Simulation summary

monoclinic Mn7In2O6 [C2/m, no. 12]
functional: DFT (r2SCAN)
density: 5.697 g/cm³
mean distance to the nearest neighbour: 2.123 Å
lattice constant a: 17.89 Å
lattice constant b: 3.100 Å
lattice constant c: 7.742 Å
β of the conventional cell: 105.3 °